DFT results

r2SCAN+rVV10 gives monoclinic BaI6U (Cc, No. 9) a calculated least direct gap of 0.95 eV and a calculated band gap with spin-orbit coupling of 0.81 eV.